Simulation summary

Ni3Ca2Li3N3 (space group P2/m) by r²SCAN (remark: the magnetic order is undecided) → magnetic moment 0.00 μB per atom
CaRa3N2F2 (space group Cm) by r²SCAN → magnetic moment 0.00 μB per atom
Gd3NSe3 (space group Pnma) by r2SCAN+rVV10 → magnetic moment 0.00 μB per atom
TiS (space group P63/mmc) by r²SCAN → magnetic moment 0.00 μB per atom
Zr4N3 (space group C2/m) by r²SCAN → magnetic moment 0.00 μB per atom
Ti2ZrGe (space group P42/n) by r²SCAN → magnetic moment 0.00 μB per atom
BeHgSe2 (space group I-42d) by r2SCAN+rVV10 → magnetic moment 0.00 μB per atom
InGeSe (space group R-3m) by optB86b-vdW → magnetic moment 0.00 μB per atom
Ca4Bi2O (space group I4/mmm) by r2SCAN+rVV10 → magnetic moment 0.00 μB per atom
Bi2MnY6 (space group P-62m) by r²SCAN → magnetic moment 0.15 μB per atom
VY3O6 (space group Ia-3) by r2SCAN+U (remark: the magnetic order is undecided) → magnetic moment 0.20 μB per atom
Sn3ZnSr2 (space group P63/mmc) by r²SCAN → magnetic moment 0.00 μB per atom